First-principles data

CH3CC/t-MoSi2(112) (Si-terminated)
functional: rev-vdW-DF2
remark: this method missed its lab check; the surface itself rearranges
formation energy relative to CH4(g) and H2(g): 2.91 eV

rhenium atom replacing hafnium in a free-standing 1T-HfS2 monolayer
functional: r2SCAN+rVV10
remark: such values missed their lab check
acceptor ionization energy (0/-): 1.51 eV
E_CBM - E(0/-): 0.12 eV
charge-state transition energy E(0/-1) on the absolute vacuum scale: -5.20 eV
E(-/2-) - E_VBM: 1.97 eV
E_CBM - E(-/2-): -0.34 eV
charge-state transition energy E(-1/-2) on the absolute vacuum scale: -4.74 eV